Computed values

formula & system & method & result \\
\hline
the first transition state in the aqueous cleavage of the Si-N bond of Si(OSi(OH)3)(OH)2-NHSiH3 (a cluster model of nitride with silica on it) by H3PO4 with H3O⁺ & 3 further explicit waters, etchant at 1 mol/L, its parts already together, associative path; at this point: Si-O forms & ωB97M-V/SMD//B3LYP-D4 & WBI of the Si–N bond to the leaving group 0.51; IAO partial charge of the central Si 1.88 e; leaving-nitrogen IAO charge -0.94 e; Si-O Wiberg bond order (forming bond) 0.18 \\
the first transition state in the aqueous cleavage of the Si-N bond of Si(NH2)2-NH in the ring Si(NH2)2NH(SiH2NH)3 (a cluster model of silicon nitride) by OH⁻ & 3 further explicit waters, etchant at 1 mol/L, associative path; at this point: Si-O forms & ωB97M-V/SMD//B3LYP-D4 & WBI of the Si–N bond to the leaving group 0.74; IAO partial charge of the central Si 1.70 e; leaving-nitrogen IAO charge -1.18 e; Si-O Wiberg bond order (forming bond) 0.18 \\
third intermediate in the aqueous cleavage of the Si-N bond of Si(NH2)F2-N(SiH3)2 (a cluster model of silicon nitride) by OH⁻ with N(CH3)4⁺ & 3 further explicit waters, etchant at 1 mol/L, its parts already together, associative path; at this point: adduct & ωB97M-V/SMD//B3LYP-D4 & WBI of the Si–N bond to the leaving group 0.38; IAO partial charge of the central Si 1.86 e; leaving-nitrogen IAO charge -1.13 e \\
third intermediate (INT3) in the aqueous H3PO4 cleavage of the Si-N bond of Si(NH2)2(OH)-NHSiH3, a silicon nitride cluster model & 3 further explicit waters, etchant at 1 mol/L, associative path; at this point: adduct & ωB97M-V/SMD//B3LYP-D4 & WBI of the Si–N bond to the leaving group 0.67; IAO partial charge of the central Si 1.75 e; leaving-nitrogen IAO charge -1.20 e \\
second transition state (TS2) for breaking the Si-N bond of the Si3N4 model cluster Si(OH)3-NH2 with HF2⁻(aq) & 1 further explicit water, etchant at 1 mol/L, associative path; at this point: 2 H transfers & ωB97M-V/SMD//B3LYP-D4 & WBI of the Si–N bond to the leaving group 0.61; IAO partial charge of the central Si 1.89 e; leaving-nitrogen IAO charge -0.94 e \\
Si(NH2)3-NH2 cluster model of silicon nitride at the third transition state of Si–N cleavage by OH⁻(aq) & 1 further explicit water, etchant at 1 mol/L, associative path; at this point: Si-N breaks & ωB97M-V/SMD//B3LYP-D4 & WBI of the Si–N bond to the leaving group 0.13; IAO partial charge of the central Si 1.77 e; leaving-nitrogen IAO charge -0.86 e \\
fourth transition state in the aqueous cleavage of the Si-N bond of Si(NH2)3-NH2 (a cluster model of silicon nitride) by acid hydrolysis with H3O⁺ & 4 further explicit waters, etchant at 1 mol/L, associative path; at this point: Si-N breaks & ωB97M-V/SMD//B3LYP-D4 & WBI of the Si–N bond to the leaving group 0.10; IAO partial charge of the central Si 1.81 e; leaving-nitrogen IAO charge -0.86 e \\
third transition state in the aqueous cleavage of the Si-N bond of Si(OSiH3)2(NH2)-NHSiH3 (a cluster model of silicon oxynitride) by HF2⁻ with NH4⁺ & 3 further explicit waters, etchant at 1 mol/L, its parts already together, associative path; at this point: H transfer & ωB97M-V/SMD//B3LYP-D4 & WBI of the Si–N bond to the leaving group 0.56; IAO partial charge of the central Si 1.83 e; leaving-nitrogen IAO charge -1.06 e \\